First-principles data

## tetragonal Li<sub>3</sub>RuH<sub>7</sub> (space group P4<sub>2</sub>/mnm, No. 136), ruthenium-99 Mössbauer spectra
DFT (r2SCAN) results
chemical isomer shift of Ru relative to ruthenium metal: -0.04 mm/s
e²qQ for Ru: -0.69 mm/s
principal EFG component V<sub>zz</sub> at the Ru site: -8.87 ×10²¹ V/m²
Ru quadrupolar asymmetry parameter η<sub>Q</sub>: 0.12

## monoclinic Y<sub>3</sub>PTe<sub>2</sub> (space group C2/m, No. 12)
hybrid DFT (HSE06) results
calculated energy band gap: 0.00 eV

## tetragonal Fe<sub>3</sub>Co<sub>4</sub>Si (space group I4/mmm, No. 139)
DFT (r2SCAN) results
magnetisation μ<sub>0M</sub>: 2.04 T
spin polarization at E<sub>F</sub>: 27 %

## Ni14GaAl (space group P4/mmm)
DFT (r2SCAN) results
free-carrier plasma frequency: 4.59 eV
square root of the mean-square Fermi velocity: 2.87 ×10⁵ m/s
resistivity–mean free path product (ρλ): 9.73 ×10⁻¹⁶ Ω m²
lowest Drude plasma frequency: 4.17 eV
maximum plasma energy ħω_p: 4.78 eV
electrical resistivity times electron mean free path (ρ·λ) for transport along the best axis: 9.04 ×10⁻¹⁶ Ω m²

## monoclinic Ag<sub>3</sub>Cr<sub>3</sub>TiS<sub>8</sub> (space group Cm, No. 8)
DFT (r2SCAN) results
occupation n_4d per Ag atom: 9.8
occupied Ag 4d band centre relative to the VBM: -3.58 eV
occupation n_3d per Cr atom: 4.7
occupied Cr 3d band centre relative to the VBM: -2.28 eV
occupation n_3d per Ti atom: 2.6
occupied Ti 3d band centre relative to the VBM: -3.19 eV

## orthorhombic CaMg<sub>6</sub>Ga (space group Amm2, No. 38)
DFT (r2SCAN) results
Bader volume averaged over Ca sites: 15.6 Å³
Bader volume averaged over Mg sites: 20.3 Å³
Bader volume averaged over Ga sites: 46.2 Å³

## monoclinic CsOsC<sub>3</sub>O<sub>3</sub>Cl<sub>3</sub> (space group P2<sub>1</sub>/c, No. 14)
r2SCAN shifted to the HSE06 gap results
refractive index n (λ → ∞): 1.76
optical dielectric constant: 3.09
refractive index at 589 nm: 1.80
birefringence Δn at long wavelengths: 0.035
optical birefringence at 589 nm: 0.042
Abbe number (ν<sub>d</sub>): 27

## rhombohedral Mg<sub>2</sub>CoCr<sub>3</sub>S<sub>8</sub> (space group R-3m, No. 166)
DFT (r2SCAN) results
E above hull: 37 meV/atom
atomisation energy per atom: 4.13 eV/atom
theoretical density: 3.37 g/cm3

## RuPdIn2 (space group P4/mmm)
DFT (r2SCAN) results
principal EFG component V<sub>zz</sub> at the Ru site: 2.06 ×10²¹ V/m²
Ru quadrupolar asymmetry parameter η<sub>Q</sub>: 0.00
magnitude of the Ru quadrupole coupling constant: 23.0 MHz
maximum ruthenium nuclear quadrupole resonance (NQR) frequency: 6.89 MHz
principal EFG component V<sub>zz</sub> at the Pd site: -4.20 ×10²¹ V/m²
Pd quadrupolar asymmetry parameter η<sub>Q</sub>: 0.00

## monoclinic C<sub>2</sub>H<sub>4</sub>O (space group P2<sub>1</sub>/c, No. 14)
DFT (r2SCAN) results
electronic band gap at the r2SCAN level without SOC: 6.10 eV

## NiCu3 (space group C2/m)
DFT (r2SCAN) results
volume per atom: 11.1 Å3/atom

## K2CuTaS4 (space group Fddd)
r2SCAN+rVV10 results
elastic constant C<sub>44</sub>: 6.3 GPa
elastic constant C<sub>55</sub>: 7.5 GPa
elastic constant C<sub>66</sub>: 12.6 GPa

## K2TcO2F4 (space group C2/m)
DFT (r2SCAN) results
volume per atom: 14.8 Å3/atom

## tetragonal Ru<sub>2</sub>HfSn (space group P4/mmm, No. 123)
hybrid DFT (HSE06) results
calculated energy band gap: 0.00 eV

## rhombohedral Ca<sub>3</sub>Mg<sub>2</sub>Cu<sub>7</sub> (space group R-3m, No. 166)
DFT (r2SCAN) results
real part of the dielectric constant at a wavelength of 633 nm: -12
imaginary part of the dielectric constant at a wavelength of 633 nm: 6.7

## cubic RuIr<sub>3</sub> (space group Pm-3m, No. 221)
DFT (r2SCAN) results
ΔE<sub>f</sub>: -0.04 eV/atom

## Tl2Ba2CaCu2O8 (space group I4/mmm)
hybrid DFT (HSE06) results
calculated energy band gap: 0.57 eV

## tetragonal MgCu<sub>4</sub>Zn<sub>3</sub> (space group P4/mmm, No. 123)
DFT (r2SCAN) results
width of the hyperbolic region: 0.00 eV
average imaginary part of the interband relative permittivity (800–2500 nm): 7.7

## Np2Rh2In (space group P4/mbm)
DFT (r2SCAN) results
largest on-site spin moment (sphere-integrated): 3.42 Bohr magnetons
min E(other magnetic orders) − min E(altermagnetic orders): -160 meV per magnetic atom

## TlMoHBr6 (space group C2)
r2SCAN+U+rVV10 results
average QTAIM charge of Tl: 0.85 e
average QTAIM charge of Mo: 1.55 e
average QTAIM charge of H: 0.29 e
average QTAIM charge of Br: -0.45 e

## hexagonal CaTa<sub>4</sub>S<sub>8</sub> (space group P6<sub>3</sub>/mmc, No. 194)
DFT (r2SCAN) results
R at λ = 450 nm: 29 %
R at λ = 550 nm: 28 %
R at λ = 633 nm: 27 %
R at λ = 650 nm: 26 %

## tetragonal La<sub>2</sub>CuAu<sub>3</sub>Al<sub>4</sub> (space group P-4m2, No. 115)
DFT (r2SCAN) results
DOS(E<sub>F</sub>): 0.56 per eV per atom

## Na2InPuI6 (space group #146)
r2SCAN+rVV10 results
ΔE<sub>f</sub>: -1.22 eV/atom

## Rb2TlSb (space group P21/m)
r2SCAN+rVV10 results
minimum Tl–Sb interatomic distance: 3.00 Å
minimum Rb–Sb interatomic distance: 3.70 Å

## monoclinic Pr<sub>4</sub>N<sub>2</sub>Se<sub>3</sub> (space group C2/c, No. 15)
hybrid DFT (HSE06) results
remark: 4f levels left out
calculated smallest valence-to-conduction band separation at the same k-point: 2.16 eV

## Na2CeCuCl8 (space group P-1)
r2SCAN+rVV10 shifted to the HSE06 gap results
refractive index n (λ → ∞): 1.87
optical dielectric constant: 3.51
refractive index at 589 nm: 2.00
birefringence Δn at long wavelengths: 0.180
optical birefringence at 589 nm: 0.262
threshold energy for direct absorption of 1 per micrometer: 2.50 eV

## rhombohedral Hf<sub>3</sub>Ti<sub>4</sub>TaN<sub>8</sub> (space group R-3m, No. 166)
DFT (r2SCAN) results
D(E<sub>F</sub>) with spin-orbit interaction: 0.39 per eV per atom
cohesion energy calculated with SO coupling: 6.94 eV/atom

## trigonal TlPbPmBr<sub>6</sub> (space group P-31c, No. 163)
r2SCAN+rVV10 results
minimum Pm–Br interatomic distance: 2.88 Å
minimum Pb–Br interatomic distance: 3.02 Å
minimum Tl–Br interatomic distance: 3.27 Å

## orthorhombic Li<sub>2</sub>PdTeO<sub>6</sub> (space group Pnn2, No. 34)
DFT (r2SCAN) results
ΔE<sub>f</sub>: -1.34 eV/atom

## LaMnGa3 (space group Pm-3m)
DFT (r2SCAN) results
mean local plus induced spin moment per Mn atom: 1.96 Bohr magnetons

## C10H10Cu3N4O12 (space group P21/c)
r2SCAN+rVV10 results
calculated energy band gap: 1.55 eV

## orthorhombic zirconium diantimonide (ZrSb<sub>2</sub>) (space group Pnnm, No. 58)
DFT (r2SCAN) results
unscreened free-electron (Drude) plasma energy: 1.63 eV
minimum principal-axis bare plasma energy ħω_p,min: 1.22 eV
energy of the lowest-lying plasmon: 16.79 eV
solar absorptance α<sub>s</sub> (opaque): 46 %
visible transmittance T<sub>vis</sub> at a film thickness of 10 nm: 20 %
width of the hyperbolic region: 0.00 eV